HSE06 gives tetragonal Ca₃PbS₄ (space group P4/mmm) (at 6 GPa) a computed lowest direct bandgap of 1.523 eV.

LDA gives cubic NaYRuH₆ (space group F-43m) a computed lowest direct bandgap of 2.523 eV.

TASK gives monoclinic gold monobromide (space group C2/m) (using the AuI cell parameters) a computed lowest direct bandgap of 1.912 eV.

HSE06 predicts that cubic SnGe₅N₈ (space group F-43m) (+1.6% biaxial strain parallel to (001), zero out-of-plane strain) has a computed lowest direct bandgap of 2.694 eV.

DD-r²SCANH predicts that BeO (space group P63/m) has a computed lowest direct bandgap of 10.30 eV. As measured, BeO (P63mc) has a band gap of 10.6 eV.

HSE06 gives tetragonal MgHgZn₂Te₄ (space group I-42m) a computed lowest direct bandgap of 1.805 eV.

MN12-SX predicts that Al2BiSbO8 (space group Cmmm) has a computed lowest direct bandgap of 2.767 eV.

HSE06+D3(BJ) predicts that rhombohedral cadmium gallium telluride (space group R-3m) (using the MgGa₂Te₄ cell parameters) (remark: doubtful) has a computed lowest direct bandgap of 0.508 eV.

HSE06 predicts that α-germanium monotelluride (-1.6% (10-10) biaxial strain) has a computed lowest direct bandgap of 0.950 eV.

DD-RSH-CAM predicts that tetragonal ScAlN₂ (space group P-4m2) (+2% (110) biaxial strain) has a computed lowest direct bandgap of 4.833 eV.

HSE06 predicts that rhombohedral magnesium selenide (space group R3m) has a computed lowest direct bandgap of 3.655 eV. In experiments on MgSe (zinc blende, F-43m), the band gap is 4.05 eV (300 K).

AM05 gives monoclinic CdZn₅S₄Te₂ (space group Cm) a computed lowest direct bandgap of 0.948 eV.

PBE0 predicts that monoclinic In₄AlGaP₂As₄ (space group Cm) (-0.75% (001) biaxial strain) (remark: doubtful: the k-mesh, or the interpolation on it, may be too coarse) has a computed lowest direct bandgap of 1.647 eV.

HSE06 predicts that tetragonal CsRbMg₂Sb₂ (space group P4mm) has a computed lowest direct bandgap of 1.562 eV.

LDA gives KMgCuS2 (space group P2/c) (at 1.5 GPa) a computed lowest direct bandgap of 2.359 eV.

BLYP gives tetragonal NaCu₂VSe₄ (space group P-42m) (using the AgCu₂VSe₄ cell parameters) a computed lowest direct bandgap of 0.941 eV.